Calculated properties

crystal & space group & case & functional & remark & result \\
\hline
hydroxylated bixbyite Y$_{2}$O$_{3}$(111) (3.1 bridging OH nm⁻²) & - & reaction O-Y(C5H5)2* + H2O → O-Y(C5H5)(OH)* + CpH (co-reactant's ligand exchange; following O-H* + YCp3 → O-Y(C5H5)2* + CpH; the grafted Y is bonded to one O and one OH of the surface), lateral cell area of 1.94 nm² & transition-state theory on RPBE//r2SCAN+rVV10 & r2SCAN+rVV10 missed its lab check on barriers; the barrier may be largely the molecule's release from another site & log10 of the surface reaction rate constant in s⁻¹, starting from the adsorbed state, at 400 °C 7.4 \\
a-In-Ga-O (cation ratio In:Ga = 3:1) & - & In atom (bonded to 5 O; 3.77 Å from the defect) at interstitial H (charge +1; as a hydroxyl; nearest metals In at 2.4 Å, In at 2.6 Å, Ga at 2.8 Å, In at 2.8 Å and In at 3.0 Å) & r2SCAN & not checked against measurements; a learned potential made the glass; includes a lasting rearrangement of the glass; without the cell's charged background, about 0.2 eV higher per unit of positive charge; with the core hole its sign may differ & initial-state contribution to the In 1s binding energy shift from the average over In atoms in the defect-free film -0.24 eV; initial-state ΔBE(In 1s) vs. the same atom without the defect -0.20 eV \\
adsorbate-free Pt(111) surface & - & ordered monolayer of the phosphonic acid C8H19O3P (R-PO(OH)2 → RPO3H* + ½ H2, R = octyl), Γ = 4.28 molecules nm⁻², 2/cell & r2SCAN+rVV10 on rev-vdW-DF2 geometries & not checked against measurements; includes a rearrangement of the surface & monolayer formation energy per molecule from the uncoated substrate and the vapor (negative values favorable) -1.64 eV \\
PtAl2 & Fm-3m & free-standing 1.46 nm thick (110) film, 7 atomic layers, 300 K, current along [1-10] & PBEsol + non-self-consistent spin-orbit coupling on rescaled r2SCAN geometries & not checked against measurements & ballistic conductance per unit width at E − E$_{F}$ = -0.2 eV 10.8 G₀/nm; ballistic conductance per unit width at E − E$_{F}$ = -0.1 eV 11.5 G₀/nm; ballistic conductance per unit width at E − E$_{F}$ = +0.1 eV 11.4 G₀/nm; ballistic conductance per unit width at E − E$_{F}$ = +0.2 eV 11.8 G₀/nm \\
bare Ta(110) slab & - & surface Ta atom (bonded to 10 Ta, and to 2 C and O of the adsorbate; level with the adsorbate-free surface's top heavy atom) beside the adsorbed product of the step W(CO)5* → W(CO)4* + CO* (earlier: W(CO)6 dissociates at its bond to CO), coverage = 0.81/nm2 & r2SCAN on r2SCAN+rVV10 geometries & the product may have lower forms & ground-state Bader charge of Ta 0.69 e; net Bader charge of the core-ionized tantalum atom, core-hole charge included 0.00 e \\
a-In-Ga-O (cation ratio In:Ga = 1:5) & - & In atom (neighbours O at 2.15, 2.16, 2.16 and 2.23 Å; H at 1.68 Å; nearest metal Ga at 2.87 Å; 1.68 Å from the defect) at an O vacancy holding one H (charge -1; as H on metal; the missing O was bonded to 1 In and 2 Ga; nearest metals Ga at 1.4 Å, Ga at 1.6 Å, In at 2.4 Å, Ga at 2.9 Å and Ga at 3.4 Å) & LAK ΔSCF on r2SCAN geometries & not checked against measurements; a learned potential made the glass; metals trap two of the electrons, and in HSE06 such forms are almost never as stable as charge +1; without the cell's charged background, about 0.2 eV higher per unit of positive charge & In 3d core-level shift (CLS) from the mean In binding energy in the pristine film -0.38 eV \\
amorphous Al2O3 on amorphous InGa3Zn2O8 & - & O atom (bonded to 1 H at 0.98 Å and 2 Al at 1.78 to 1.87 Å; bonded to the added H; 2.4 Å into the amorphous Al2O3 from the interface) at an O vacancy with added 2 H (charge +4; 1.1 Å into the amorphous Al2O3 from the interface) in a stack & PBEsol ΔSCF on HSE06 geometries & atoms' shifts narrowly missed their lab check; one small model of the interface; includes a wider rearrangement of the stack; an unsure alignment; atoms move off their sites; the passivant doesn't stay bonded at the defect & O 1s CLS vs. mean BE inside defect-free a-Al$_{2}$O$_{3}$ 3.13 eV; initial-state term of the O 1s XPS chemical shift, measured from the mean peak position within the amorphous Al$_{2}$O$_{3}$ layer of the model without the defect 2.76 eV; total minus initial-state O 1s BE shift, both measured from the mean line inside the amorphous Al$_{2}$O$_{3}$ with the defect absent 0.37 eV \\
COOH(ads) → CO$_{2}$(ads) + H(ads) on RuAl(110) with mixed Al/Ru termination & - & - & harmonic transition-state theory on RPBE//rev-vdW-DF2 & - & log10(k$_{f}$/s⁻¹) at 200 °C 4.7; log10(k$_{f}$/s⁻¹) at 300 °C 6.2; log10(k$_{f}$/s⁻¹) at 400 °C 7.3; log10(k$_{rev}$/s⁻¹) at 300 °C, per site at unit coverages 3.4 \\
a-Ga-Zn-O (cation ratio Ga:Zn = 1:2) & - & Zn atom (bonded to 4 O at 1.95 to 2.00 Å), pristine structure from quench run 6 & LAK on r2SCAN geometries & such values missed their lab check; a learned potential made the glass; the sign means little, as η is near 1 & QCC C_Q for Zn-67 -17.5 MHz \\
bixbyite In$_{2}$O$_{3}$ & Ia$\bar{3}$, no. 206 & vanadium replacing indium, charge +1, spin 1/2, on the In site with 6 O at a mean 2.19 Å, about C2 symmetry, nucleus: O with 1 V at 1.92 Å and 3 In at 2.26 to 2.31 Å, 1.92 Å from the atom with the most spin, mean of 2 alike & r2SCAN on HSE06 geometries & in a test radical the isotropic part was over 25% off the all-electron value & ¹⁷O isotropic hyperfine coupling constant -1.06 MHz; A$_{dip}$(¹⁷O) (A∥ = A$_{iso}$ + 2A_dip) -4.03 MHz \\
fluorine-passivated β-Ga$_{2}$O$_{3}$(010) with 11.6 fluorine atoms per nm² & - & ligand transfer F* + SiCl2(CH3)2 → Cl* + SiFCl(CH3)2, which hands Cl to a top Ga atom (originally bonded to 3 F and 2 O), A = 1.37 nm² per surface cell & RPBE//r2SCAN+rVV10 & not checked against measurements; the ligand ends on another atom; the surface is metastable, as it has a lower form & reaction energy from the most strongly bound state found to the separated products -0.14 eV \\
O vacancy with added Cl near the interface of amorphous Al$_{2}$O$_{3}$ on ZnO(11$\bar{2}$0) & - & 0.5 Å into the a-Al$_{2}$O$_{3}$ from interface 1 & HISS & one site in one model; a lower structure may be missing; not checked against measurements & passivation reaction energy relative to Cl$_{2}$ molecules, with the Fermi level at ZnO midgap (negative if exothermic) 0.55 eV; reaction energy of passivation by HCl with 1/2 H$_{2}$ released (negative if exothermic), E$_{F}$ at mid-gap of ZnO 1.57 eV \\
N-decorated regular Si-Si bond near the Si$_{4}$O$_{5}$N$_{2}$/Si(001) interface & - & 0.1 Å into the a-Si$_{4}$O$_{5}$N$_{2}$ from interface 2 & HSE06 & one site in one model & total spin magnetisation in charge state 0 1 μ_B; d$_{min}$ of the N atom (bond to Si, q = 0) 1.709 Å; q$_{IAO}$(N), charge state 0 -1.12 e; maximum on-site spin moment from Hirshfeld partitioning, on Si, charge state 0 0.39 μ_B \\
the reaction 5 Mo(C6H6)2(g) + 3 SiCl4(g) + 6 H2(g) → Mo5Si3(s) + 10 C6H6(g) + 12 HCl(g) & - & - & rev-vdW-DF2 & this method missed its lab check, putting depositions too far uphill & electronic contribution to the reaction energy -1.55 eV; Gibbs reaction energy at 200 °C, all gases at 1 bar each -7.75 eV; Gibbs reaction energy at 300 °C, all gases at 1 bar each -9.05 eV; Gibbs reaction energy at 400 °C, all gases at 1 bar each -10.33 eV \\
gas-phase reaction SiFI3 + HI → SiI4 + HF & - & - & transition-state theory with Eckart tunneling on CCSD(T)//ωB97X-D3(BJ) & the same calculation in ωB97M-V missed its lab check on rates; its basis overbinds saddles with such heavy atoms, so the barrier is probably too low & log10 of the high-pressure-limit rate constant (cm³ molecule⁻¹ s⁻¹) at 100 °C -40.4; log10 of the high-pressure-limit rate constant (cm³ molecule⁻¹ s⁻¹) at 200 °C -34.7; log10 of the high-pressure-limit rate constant (cm³ molecule⁻¹ s⁻¹) at 300 °C -30.9; log10 of the high-pressure-limit rate constant (cm³ molecule⁻¹ s⁻¹) at 400 °C -28.3 \\
Si-rich hydrogenated amorphous silicon nitride (a-SiN:H, 13 at.% H, Si$_{52}$N$_{56}$H$_{16}$ supercell) & - & one HF molecule, deepest energy well in a single cell, centered 2.36 Å from the closest atom of the undisturbed matrix, with a closest contact of 1.64 Å between H and N & PBE0-D3(BJ) on r2SCAN+rVV10 geometries & not checked against measurements; the glass is a bond-switching model; for the intact gas, which may also react with the glass & energy of solution from the gas phase (negative if energetically favourable) -0.47 eV \\
B1 MgO & - & gold replacing magnesium (Au$_\text{Mg}$), charge +2, spin 1/2, about D4h symmetry, nucleus: O with 1 Au at 2.02 Å and 5 Mg at 2.15 to 2.26 Å, 2.02 Å from the atom with the most spin, mean of 4 alike & HSE06 & - & smallest-magnitude principal value of the ¹⁷O hyperfine tensor -2.64 MHz; ¹⁷O principal hyperfine coupling constant (middle by magnitude) -2.91 MHz; principal component of A(¹⁷O) with the largest absolute value -18.6 MHz; core-polarization contribution to the ¹⁷O isotropic hyperfine coupling constant 3.69 MHz \\
the reaction CH3CH(CH3)OH* → CH3CH(CH2)OH* + H* on Rh(111) precovered with 9.9 F per nm² & - & 1.01 nm² cell & RPBE//rev-vdW-DF2 & - & activation energy from the adsorbed reactant 1.03 eV; ΔE$_{a}$,app (covered − clean), with gas-phase reference states -0.18 eV \\
reaction Ni(CH2CHCH2)2* → Ni(CH2CHCH2)* + CH2CHCH2* on Ni-terminated δ-Ni2Si(100) (axes b < a < c) precovered with 4.8 I per nm² & - & lateral cell area: 1.05 nm² & RPBE//rev-vdW-DF2 & the layer rearranges into a higher form than its reference, and a lower one may exist & apparent activation energy relative to the gas-phase reactant 2.01 eV \\
beta-Si$_{3}$N$_{4}$ & P6$_{3}$/m, no. 176 & silicon-hydrogen pair (Si$_\text{N}$–H$_\text{i}$), 3-fold Si-coordinated N site, mean distance 1.74 Å, total magnetic moment 0 μB for q = 0 and 1 μB for q = -1 & HSE06 & one charge is never the lowest (negative U); one vibration describes it poorly; such values missed their lab check & dimensionless Huang–Rhys coupling constant S for the defect relaxing in charge state 0 from its charge -1 geometry 39; ħΩ (charge 0, 0/-1 configuration coordinate) 43 meV; dimensionless Huang–Rhys coupling constant S for the defect relaxing in charge state -1 from its charge 0 geometry 22; ħΩ (charge -1, 0/-1 configuration coordinate) 41 meV; emission linewidth at 0 K for hole capture by the -1 charge state 0.59 eV \\
Be and Ge co-doped wurtzite GaN (25% and 25% of cation sites, respectively) & - & no applied stress, one quasirandom Ga$_{24}$Be$_{12}$Ge$_{12}$N$_{48}$ supercell, single-domain homogeneous reversal by way of the h-BN-type structure & PBEsol & the same calculation in r2SCAN+rVV10 missed its lab check; real films switch at far lower fields & forward intrinsic coercive field (maximum-slope estimate from the switching path) 37.5 MV/cm; backward intrinsic coercive field (maximum-slope estimate from the switching path) 37.8 MV/cm \\
antiferrodistortive SrTiO$_{3}$ & - & aluminum-hydrogen pair (Al$_\text{Ti}$–H$_\text{i}$), charge state 0 & r2SCAN & - & net atomic charge from Bader analysis for one O atom 3.1 Å from the center of the defect -1.32 e; net atomic charge from Bader analysis for one Ti atom 3.2 Å from the center of the defect 2.26 e; average net Bader charge of 2 oxygen atoms at a distance of 3.6 Å from the defect centre -1.31 e; net atomic charge from Bader analysis for one O atom 3.8 Å from the center of the defect -1.29 e; net atomic charge from Bader analysis for one Sr atom 4.2 Å from the center of the defect 1.62 e; net atomic charge from Bader analysis for one O atom 4.9 Å from the center of the defect -1.27 e \\
HfC & Fm$\bar{3}$m, no. 225 & vacancy-assisted palladium migration, substitutional on the C site, paired with V_C & r2SCAN & this method missed its lab check & activation energy for diffusion with a frozen-in vacancy concentration 3.59 eV \\
N vacancy with added H near the interface of Si$_{3}$N$_{4}$ on the polar faces of GaN & - & at a depth of 6.0 Å in GaN, measured from interface 2 between its N face (000$\bar{1}$) and Si$_{3}$N$_{4}$ & HSE06 & one site in one model; this method missed its lab check & one third of the trace of the 69Ga hyperfine tensor A, atom with the most spin, charge state -1 1588.2 MHz \\